MnPtS4 [Imma] by DFT-r2SCAN => volume per atom 19.6 Å³ per atom
CoFeSe3 [C2/m] by r²SCAN+rVV10 => ρ_calc 6.62 g/cm³, formation energy with respect to competing phases 75 meV per atom, cohesive energy 3.90 eV/atom, N(EF) 0.33 per eV per atom
Cu2VO5 [P-3m1] by DFT-r2SCAN (remark: the magnetic order is undecided) => maximum on-site magnetic moment 0.87 Bohr magnetons, Js 0.13 T, absolute DOS spin polarization at EF 68 %, energy change from FM to the most stable non-FM ordering -94 meV per magnetic atom
TaFeAl2 [Pnma] by DFT-r2SCAN => net magnetization 0.00 μB per atom
SbSiTe4 [P63/mmc] by r²SCAN+rVV10 => net magnetization 0.00 μB per atom
Y2AgV9S18 [C2/m], double counting: fixed, bands: pbesol, kelvin: 600 by PBEsol+DMFT at 600 K with a fixed double counting => relative DMFT spectral weight of the magnetic ions at the poorer gap edge (taken as 0 for no gap or a gap set by a wide band) 0.00 %
W2Au3P5 [Pmn21] by r²SCAN+rVV10 => ΔEf -0.23 eV/atom
Pt2Al3Si [P4/nmm], (102) surface by DFT-r2SCAN => work function φ 4.44 eV
VO2 [P4/nmm] by r²SCAN+U => modulus of rigidity 46 GPa, E 115 GPa
In2SiO5 [Immm] by DFT-r2SCAN => ρ_calc 5.85 g/cm³, formation energy with respect to competing phases 282 meV per atom, cohesive energy 4.98 eV/atom
Ca7La2Y2O9 [I4/mmm] by DFT-r2SCAN => ρ_calc 4.56 g/cm³, formation energy with respect to competing phases 45 meV per atom, cohesive energy 5.67 eV/atom, N(EF) 0.15 per eV per atom
K2Sn2Se3 [Pmmn] by DFT-HSE06 => theoretical energy gap 1.82 eV
TlBiTeSe [R-3m] by r²SCAN+rVV10 => net magnetization 0.00 μB per atom
Mn2Sn2O5 [P21/c] by r²SCAN+U+rVV10 => ρ_calc 5.79 g/cm³, formation energy with respect to competing phases 57 meV per atom
Zn2Fe7O12 [Cm] by r²SCAN+U => net magnetization 0.00 μB per atom
MoO2 [P63/mmc] by DFT-HSE06 => theoretical energy gap 1.18 eV
Cr2ZnGe [Cmcm] by DFT-r2SCAN => maximum on-site magnetic moment 3.37 Bohr magnetons, Js 0.00 T, absolute DOS spin polarization at EF 0.00 %, energy change from FM to the most stable non-FM ordering -256.2 meV per magnetic atom
Bi3NiO6 [P1] by r²SCAN+U+rVV10 (remark: the magnetic order is undecided) => maximum on-site magnetic moment 1.68 Bohr magnetons, Js 0.05 T, energy change from FM to the most stable non-FM ordering -1 meV per magnetic atom
Ta2Mn3Ge [P-3m1] by DFT-r2SCAN => maximum on-site magnetic moment 0.95 Bohr magnetons, Js 0.15 T, absolute DOS spin polarization at EF 100 %, energy change from FM to the most stable non-FM ordering 27 meV per magnetic atom
BeBr2 [Pbcm] by G0W0@r²SCAN (with r²SCAN's spin-orbit coupling added) => theoretical min. direct gap (G0W0, incl. SOC) 7.30 eV, theoretical difference between the direct and fundamental band gaps (G0W0+SOC) 0.09 eV
Mn2O(PO4) [C2/c] by DFT-HSE06 => maximum on-site magnetic moment 4.24 Bohr magnetons, Js 0.13 T, energy change from FM to the most stable non-FM ordering -61 meV per magnetic atom
NiPtAl [Pnma] by DFT-r2SCAN => net magnetization 0.00 μB per atom
CdZnS2 [Pna21] by DFT-HSE06 => theoretical lowest direct bandgap 2.66 eV, ρ_calc 4.45 g/cm³, formation energy with respect to competing phases 6 meV per atom
Li2GeIrO6 [Pnn2] by DFT-HSE06 => volume per atom 9.8 Å³ per atom
Ni2Al5 [C2/c] by DFT-r2SCAN => modulus of rigidity 58 GPa, E 149 GPa
CoSnSi2 [P4/mbm] by DFT-r2SCAN => ρ_calc 4.85 g/cm³, formation energy with respect to competing phases 538 meV per atom, cohesive energy 4.09 eV/atom, N(EF) 0.38 per eV per atom
Li24Zr6O19(O2)5 [P1] by r²SCAN+rVV10 => volume per atom 9.4 Å³ per atom
Sc4Mg3Ag3 [P4mm] by DFT-r2SCAN => volume per atom 20.9 Å³ per atom
Cu12Mo3O16(SO4)5 [Pm] by r²SCAN+U => volume per atom 12.0 Å³ per atom
Cu3FeO3 [Amm2] by r²SCAN+U => net magnetization per magnetic atom after relaxation of the spin directions 0.00 Bohr magnetons
La2PNSe4 [P21] by r²SCAN+rVV10 => volume per atom 23.6 Å³ per atom
Cr4MnAl2 [I4/mmm] by DFT-r2SCAN => bulk modulus B0 107 GPa